Calculated properties

amorphous InGaZnO4 of low density (5.24 g/cm³), O atom (neighbours Ga at 1.88 Å (which has 4 O), Ga at 1.92 Å (5 O), In at 2.11 Å (4 O); 3.41 Å from the defect) at an O vacancy (charge 0; the missing O was bonded to 2 In and 2 Zn; nearest metals In at 1.8 Å, In at 2.2 Å, Zn at 2.5 Å and Zn at 2.6 Å), 1 eV broadening, energy scale calibrated to ZnO's measured peak | r2SCAN with a full core hole (remark: such values missed their lab check; a learned potential made the glass) | rising-edge energy at 0.25 Mb in the O K-edge absorption spectrum: 531.58 eV | O K-edge XAS centroid (528–548 eV): 538.79 eV | oxygen K-edge absorption peak energy (1st of 5 peaks): 535.4 eV | photon energy of O K-edge absorption peak 2 of 5: 537.6 eV | E_peak (O K-edge absorption, peak 3 of 5): 539.9 eV | energy of the 4th of 5 peaks in the oxygen K-edge X-ray absorption spectrum: 544.2 eV